We ran r²SCAN+U on Fe2 O5 Sr1 (space group Amm2, #38) and found that its net moment is 0.0 μB per atom.